Formula	Case	Theory	Remark	(2+/1+) CTL above the VBM [eV]	(2+/1+) CTL below the CBM [eV]
3R-MoS₂	Mn interstitial defect	r²SCAN+rVV10 with HSE06 band edges	a lower state may be missing; less sure for a partly filled d or f shell	0.91	0.51